Calculated properties

formula	space group	functional	result
K2CdSi	Cmcm	SevenNet-0 (machine-learned potential)	Hill shear modulus 8.58 GPa; E_Hill 22.26 GPa; VRH Poisson's ratio 0.297; speed of sound (longitudinal, polycrystalline) 3.293 km/s; S-wave velocity of the polycrystalline material 1.768 km/s; Debye temperature (elastic) 183.1 K
ZrCoSi	P63mc	PET-OMat-S (machine-learned potential)	Hill shear modulus 64.52 GPa; E_Hill 169.6 GPa; c11 243.7 GPa; c12 118.5 GPa; c13 118.0 GPa; c33 187.4 GPa
MgAl2P2	P63/mmc	PBEsol+D3	Hill shear modulus 46.67 GPa; E_Hill 116.7 GPa; c11 151.9 GPa; c12 42.66 GPa; c13 39.39 GPa; c33 152.8 GPa
RbLiHgTe2	I-4m2	PET-MAD-S 1.6 (machine-learned potential)	Hill shear modulus 8.26 GPa; E_Hill 21.59 GPa; c11 40.56 GPa; c12 4.43 GPa; c13 10.96 GPa; c33 33.43 GPa